First-principles data

crystal; experimental value; theory; remark; result
TiN(001) on HfSiO4(101); -; r²SCAN+rVV10 with HSE06 band edges; -; electron barrier height 3.03 eV
interface of InP with In0.8125Al0.1875As0.25P0.75, strained to InP (001); -; HSE06+SOC; -; "conduction band offset (In0.8125Al0.1875As0.25P0.75 relative to InP) 0.130 eV; valence band offset (InP relative to In0.8125Al0.1875As0.25P0.75) -0.050 eV; calculated band gap of InP 1.384 eV; calculated band gap of In0.8125Al0.1875As0.25P0.75 1.464 eV"
Fd-3m HfMo2(111) on P-1 CaGe2O5(010); -; r²SCAN+rVV10; this method failed a lab check: work of separation; work of separation per unit area 2.78 J/m²
monoclinic HfO2(10-1) with an YMg(100) overlayer; -; r²SCAN+rVV10; this method failed a lab check: work of separation; work of separation per unit area 1.80 J/m²
Fd-3m YIr2(100) on Fm-3m RbI(100); -; r²SCAN+rVV10; this method failed a lab check: work of separation; work of separation per unit area 0.83 J/m²
Pm-3n W(111) on P63/mmc Co(0001); -; r²SCAN+rVV10; -; "work of separation per unit area 4.80 J/m²; shortest nearest-neighbour distance across the interface 2.37 Å; ΔΦ (W relative to Co) -0.68 eV"
ZrSiO4(100) with a PtSn(10-11) overlayer; -; r²SCAN+rVV10; -; "shortest nearest-neighbour distance across the interface 2.12 Å; interfacial dipole shift 0.08 eV"
amorphous Al0.5Hf0.5O1.5N0.17 on GaN; -; r²SCAN with hybrid band edges; a learned potential made the glass; valence band offset (GaN relative to Al0.5Hf0.5O1.5N0.17) 0.468 eV
GeAsSe(001) with a NbPd3(101) overlayer; -; r²SCAN+rVV10; -; "shortest nearest-neighbour distance across the interface 2.44 Å; interfacial dipole shift -1.22 eV"
Li2Te(111) contacted by AlB2(0001); -; r²SCAN+rVV10 with HSE06 band edges; this method failed a lab check: a barrier's change between two metals on one substrate; "electron barrier height 2.80 eV; hole barrier height 0.12 eV"
bilayer CuC2S2O6F6; -; r²SCAN+rVV10; this method failed a lab check: normal stiffness; normal stiffness per unit area 50.2 GPa/nm
Ta on Ge(111); Ta on Ge: Schottky barrier for electrons 0.552 eV (n-type, sputtered, no nitrogen); r²SCAN with HSE06 band edges; -; "electron barrier height 0.45 eV; hole barrier height 0.20 eV"